DFT results

Sc at the (11-21)[1-100] symmetric tilt boundary in hexagonal close-packed Ru, occupying Ru lattice sites, 4.77 solutes per nm² / r2SCAN + Landauer transport (remark: this method missed its lab check on pure metals' clean boundaries; may not be converged) / solute-induced increase in specific grain boundary resistance: 0.283 fΩ m² / resistance-area product: 0.679 fΩ m² / average electron reflection coefficient: 51.6 % / conductance per area from the Landauer formula: 0.7600 ×10¹⁵ S/m²
Si-decorated Σ13(431)/[-111] STGB in bcc-Mo, occupying Mo lattice sites, 0.99 solutes per nm² / r2SCAN + Landauer transport (remark: this method missed its lab check on pure metals' clean boundaries; may not be converged) / solute-induced increase in specific grain boundary resistance: 0.077 fΩ m² / resistance-area product: 0.888 fΩ m² / average electron reflection coefficient: 51.3 % / conductance per area from the Landauer formula: 0.5777 ×10¹⁵ S/m²
interstitial F at the Σ5 (210)[001] symmetric tilt grain boundary in CsCl-type RuAl, 2.51 solute atoms per nm² / r2SCAN + Landauer transport (remark: this method missed its lab check on pure metals' clean boundaries; the solute changed the boundary's structure; may not be converged) / solute-induced increase in specific grain boundary resistance: 0.21 fΩ m² / resistance-area product: 2.02 fΩ m² / average electron reflection coefficient: 72.9 % / conductance per area from the Landauer formula: 0.3620 ×10¹⁵ S/m²
Sn substituting for Si at the (011) twin boundary in C54 TiSi<sub>2</sub>, areal solute density 3.53 atoms/nm², lattice parameters ordered a < b < c / PBEsol + Landauer transport (remark: the same calculation in r2SCAN missed its lab check on pure metals' clean boundaries; may not be converged) / solute-induced increase in specific grain boundary resistance: 0.177 fΩ m² / resistance-area product: 0.960 fΩ m² / average electron reflection coefficient: 37.0 % / conductance per area from the Landauer formula: 0.3851 ×10¹⁵ S/m²
Al-decorated Σ13 [001](320) symmetrical tilt boundary in fcc copper, occupying Cu lattice sites, 1.45 solutes per nm² / r2SCAN + Landauer transport (remark: this method missed its lab check on pure metals' clean boundaries; may not be converged) / solute-induced increase in specific grain boundary resistance: -0.001 fΩ m² / resistance-area product: 0.117 fΩ m² / average electron reflection coefficient: 12.0 % / conductance per area from the Landauer formula: 1.025 ×10¹⁵ S/m²
Ni at the Σ5 (310)[001] symmetric tilt grain boundary in fcc Rh, substituting for Rh, 4.38 solute atoms per nm² / LDA + Landauer transport (remark: the same calculation in r2SCAN missed its lab check on pure metals' clean boundaries; the functionals differ widely on the added resistance; what a magnetic solute adds depends strongly on the functional; the functionals differ on the solute's moment; may not be converged; its magnetic state is unsure) / solute-induced increase in specific grain boundary resistance: -0.040 fΩ m² / resistance-area product: 0.502 fΩ m² / average electron reflection coefficient: 54.2 % / conductance per area from the Landauer formula: 1.079 ×10¹⁵ S/m²
substitutional Si on Ni sites at the Σ3 (111)[1-10] STGB in CsCl-structured NiAl, segregant areal density 7.04 nm^-2 / LAK + Landauer transport (remark: the same calculation in r2SCAN missed its lab check on pure metals' clean boundaries; may not be converged) / solute-induced increase in specific grain boundary resistance: 1.12 fΩ m² / resistance-area product: 1.83 fΩ m² / average electron reflection coefficient: 66.4 % / conductance per area from the Landauer formula: 0.3618 ×10¹⁵ S/m²
Cl substituting for Si at the (101) twin boundary in MnP-type NiSi, 0.99 solute atoms per nm² / PBEsol + Landauer transport (remark: the same calculation in r2SCAN missed its lab check on pure metals' clean boundaries; a lower structure may exist; may not be converged) / solute-induced increase in specific grain boundary resistance: 0.39 fΩ m² / resistance-area product: 2.00 fΩ m² / average electron reflection coefficient: 55.8 % / conductance per area from the Landauer formula: 0.2792 ×10¹⁵ S/m²